{"formula": "tetragonal Ga3 Ni12 V1", "sg": "P4/mmm", "xc": "DFT-r2SCAN", "density of states within about 0.4 eV of the Fermi level [states/eV per atom]": 0.643, "spin polarisation near the Fermi level [%]": -31.51, "largest spin moment on one atom [μB]": 0.394}
{"formula": "Ge2SbPTe6", "sg": "Pm", "xc": "DFT (LDA)", "density of states within about 0.4 eV of the Fermi level [states/eV per atom]": 0.489}